Calculated properties

Calculations on Ca₂Al₂In [Immm] (constrained to the Ca₂Zn₂In lattice) with r2SCAN+SOC yield a DOS within ~0.2 eV of EF of 0.578 states/eV per atom.
Calculations on KGeSb [P6₃mc] with HSE06 yield a me* of 0.08 m0.
Calculations on PdAlTe4 [C2/m] with optB88-vdW yield a DOS within ~0.2 eV of EF of 0.503 states/eV per atom.
With AM05, we obtain for bcc potassium (+1% equibiaxial strain in (001)) a DOS within ~0.2 eV of EF of 0.757 states/eV per atom, an avg. Fermi velocity vF of 8.244 10⁵ m/s, a strain-induced change in total energy of 0.122 meV per atom and a mean in-plane normal stress in the tension-positive convention of 0.035 GPa.
With MS0, we obtain for Fe₃Ni₃Sb₂As [P-6] (remark: not the ground state) a magnetization M of 0.80 Bohr magnetons per atom.
With vdW-DF3-opt2, we obtain for ZrWS₄ [P2/m] (remark: doubtful: it includes the strain energy of another functional's geometry) a ΔEf of -1.15 eV atom⁻¹.
Calculations on NaCuS [P6₃/mmc] with LDA yield a me* of 0.11 m0.
With r²SCAN, we obtain for LaYCo₂Ge₂Si₄ [Amm2] a V/N of 16.7 Å^3/atom.